Hf3Ta4C7 in R-3m, #166
functional: MACE-MPA-0 (machine-learned potential)
elastic tensor component C44: 236.7 GPa
Poisson's ratio (Voigt–Reuss–Hill average): 0.232

La3Al5SnO14 in P321
functional: MACE-MPA-0 (machine-learned potential)
elastic tensor component C44: 48.99 GPa
maximum zone-centre vibrational frequency of the computational cell: 810.7 1/cm
Poisson's ratio (Voigt–Reuss–Hill average): 0.345
longitudinal wave velocity of the polycrystalline aggregate: 6.178 km s⁻¹
speed of sound (shear waves, polycrystal): 3.003 km s⁻¹
Debye characteristic temperature from elastic data: 427.2 K

CoPt2Ni in R-3m, #166
functional: MACE-MPA-0 (machine-learned potential)
elastic tensor component C44: 87.06 GPa
Poisson's ratio (Voigt–Reuss–Hill average): 0.320
longitudinal wave velocity of the polycrystalline aggregate: 4.780 km s⁻¹
speed of sound (shear waves, polycrystal): 2.462 km s⁻¹
Debye characteristic temperature from elastic data: 343.1 K

NbPd8 in I4/mmm, #139
functional: PET-OMAD-S (machine-learned potential)
elastic tensor component C44: 93.22 GPa
Poisson's ratio (Voigt–Reuss–Hill average): 0.342
longitudinal wave velocity of the polycrystalline aggregate: 4.954 km s⁻¹
speed of sound (shear waves, polycrystal): 2.428 km s⁻¹
Debye characteristic temperature from elastic data: 331.4 K

ordered SrMg0.5Zn0.5 in R3m, #160
functional: SevenNet-0 (machine-learned potential)
elastic tensor component C44: 8.48 GPa
Poisson's ratio (Voigt–Reuss–Hill average): 0.334
longitudinal wave velocity of the polycrystalline aggregate: 3.570 km s⁻¹
speed of sound (shear waves, polycrystal): 1.781 km s⁻¹
Debye characteristic temperature from elastic data: 175.8 K

ordered K0.5Na0.5HgBr3 in R-3, #148
functional: PET-MAD-S 1.6 (machine-learned potential)
elastic tensor component C44: 2.75 GPa
Poisson's ratio (Voigt–Reuss–Hill average): 0.349
longitudinal wave velocity of the polycrystalline aggregate: 1.869 km s⁻¹
speed of sound (shear waves, polycrystal): 0.899 km s⁻¹
Debye characteristic temperature from elastic data: 91.29 K

chalcopyrite magnesium silicon diphosphide
functional: PET-OMat-S+D3(BJ) (machine-learned potential)
elastic tensor component C44: 52.73 GPa
Poisson's ratio (Voigt–Reuss–Hill average): 0.314
longitudinal wave velocity of the polycrystalline aggregate: 7.176 km s⁻¹
speed of sound (shear waves, polycrystal): 3.737 km s⁻¹
Debye characteristic temperature from elastic data: 455.7 K

Sc4PdCu2Ga in R-3m, #166
functional: PET-OMat-S (machine-learned potential)
elastic tensor component C44: 35.06 GPa
Poisson's ratio (Voigt–Reuss–Hill average): 0.315
longitudinal wave velocity of the polycrystalline aggregate: 5.026 km s⁻¹
speed of sound (shear waves, polycrystal): 2.613 km s⁻¹
Debye characteristic temperature from elastic data: 332.5 K

ordered Cd0.25Zn0.75Se in I-42m, #121
functional: PET-OMat-S (machine-learned potential)
elastic tensor component C44: 32.83 GPa
Poisson's ratio (Voigt–Reuss–Hill average): 0.300
longitudinal wave velocity of the polycrystalline aggregate: 4.050 km s⁻¹
speed of sound (shear waves, polycrystal): 2.166 km s⁻¹
Debye characteristic temperature from elastic data: 246.1 K

TiNb2Zn6 in P6/mmm, #191
functional: PET-OMat-S (machine-learned potential)
elastic tensor component C44: 71.50 GPa
Poisson's ratio (Voigt–Reuss–Hill average): 0.257
longitudinal wave velocity of the polycrystalline aggregate: 5.316 km s⁻¹
speed of sound (shear waves, polycrystal): 3.039 km s⁻¹
Debye characteristic temperature from elastic data: 402.2 K

Sc2BiO2 in I4/mmm, #139
functional: MACE-MPA-0 (machine-learned potential)
elastic tensor component C44: 8.24 GPa
Poisson's ratio (Voigt–Reuss–Hill average): 0.335
longitudinal wave velocity of the polycrystalline aggregate: 4.145 km s⁻¹
speed of sound (shear waves, polycrystal): 2.065 km s⁻¹
Debye characteristic temperature from elastic data: 266.7 K

Hf2CoGe2 in P4/mbm, #127
functional: MACE-MPA-0 (machine-learned potential)
elastic tensor component C44: 120.5 GPa
Poisson's ratio (Voigt–Reuss–Hill average): 0.322

BaRuP in P4/nmm
functional: PET-MAD-S 1.6 (machine-learned potential)
elastic tensor component C44: 4.03 GPa
Poisson's ratio (Voigt–Reuss–Hill average): 0.274

Ta4CoAl in P4/mcc
functional: MACE-MPA-0 (machine-learned potential)
elastic tensor component C44: 82.03 GPa
Poisson's ratio (Voigt–Reuss–Hill average): 0.335
longitudinal wave velocity of the polycrystalline aggregate: 4.921 km s⁻¹
speed of sound (shear waves, polycrystal): 2.453 km s⁻¹
Debye characteristic temperature from elastic data: 320.6 K

Fe2CoPt2Ni in P4mm, #99
functional: EAM (force field)
elastic tensor component C44: 96.26 GPa
Poisson's ratio (Voigt–Reuss–Hill average): 0.373
longitudinal wave velocity of the polycrystalline aggregate: 4.273 km s⁻¹
speed of sound (shear waves, polycrystal): 1.925 km s⁻¹
Debye characteristic temperature from elastic data: 280.9 K

ZrTiGe in P-62m, #189
functional: PET-MAD-S 1.6 (machine-learned potential)
elastic tensor component C44: 72.67 GPa
Poisson's ratio (Voigt–Reuss–Hill average): 0.272
longitudinal wave velocity of the polycrystalline aggregate: 5.409 km s⁻¹
speed of sound (shear waves, polycrystal): 3.026 km s⁻¹
Debye characteristic temperature from elastic data: 380.3 K

NbFe4Pt5 in P4/mmm
functional: MACE-MPA-0 (machine-learned potential)
elastic tensor component C44: 116.8 GPa
Poisson's ratio (Voigt–Reuss–Hill average): 0.320
longitudinal wave velocity of the polycrystalline aggregate: 4.753 km s⁻¹
speed of sound (shear waves, polycrystal): 2.446 km s⁻¹
Debye characteristic temperature from elastic data: 334.7 K

Mg5AgZn2 in I4/mcm
functional: PET-OMat-S (machine-learned potential)
elastic tensor component C44: 25.16 GPa
Poisson's ratio (Voigt–Reuss–Hill average): 0.300

Cs2K2CdP2 in R-3m, #166
functional: SevenNet-0 (machine-learned potential)
elastic tensor component C44: 5.86 GPa
Poisson's ratio (Voigt–Reuss–Hill average): 0.307
longitudinal wave velocity of the polycrystalline aggregate: 2.531 km s⁻¹
speed of sound (shear waves, polycrystal): 1.336 km s⁻¹
Debye characteristic temperature from elastic data: 127.5 K

Co2PdNi4 in R-3m, #166
functional: MACE-MPA-0 (machine-learned potential)
elastic tensor component C44: 87.54 GPa
Poisson's ratio (Voigt–Reuss–Hill average): 0.295
longitudinal wave velocity of the polycrystalline aggregate: 5.984 km s⁻¹
speed of sound (shear waves, polycrystal): 3.226 km s⁻¹
Debye characteristic temperature from elastic data: 472.4 K

Fe2Co2PtNi in P-3m1, #164
functional: PET-OMat-S (machine-learned potential)
elastic tensor component C44: 49.79 GPa
Poisson's ratio (Voigt–Reuss–Hill average): 0.343
longitudinal wave velocity of the polycrystalline aggregate: 4.991 km s⁻¹
speed of sound (shear waves, polycrystal): 2.443 km s⁻¹
Debye characteristic temperature from elastic data: 355.2 K

V2PdNi in Cmmm, #65
functional: MACE-MPA-0 (machine-learned potential)
elastic tensor component C44: 111.7 GPa
Poisson's ratio (Voigt–Reuss–Hill average): 0.302
longitudinal wave velocity of the polycrystalline aggregate: 6.008 km s⁻¹
speed of sound (shear waves, polycrystal): 3.200 km s⁻¹
Debye characteristic temperature from elastic data: 451.2 K

ordered YTe0.5S0.5 in R3m, #160
functional: MACE-MPA-0 (machine-learned potential)
elastic tensor component C44: 58.72 GPa
Poisson's ratio (Voigt–Reuss–Hill average): 0.242
longitudinal wave velocity of the polycrystalline aggregate: 5.010 km s⁻¹
speed of sound (shear waves, polycrystal): 2.922 km s⁻¹
Debye characteristic temperature from elastic data: 328.8 K

BaMg2P2O8 in P-3, #147
functional: GGA-PBEsol
elastic tensor component C44: 21.99 GPa
Poisson's ratio (Voigt–Reuss–Hill average): 0.349
longitudinal wave velocity of the polycrystalline aggregate: 5.812 km s⁻¹
speed of sound (shear waves, polycrystal): 2.800 km s⁻¹
Debye characteristic temperature from elastic data: 378.0 K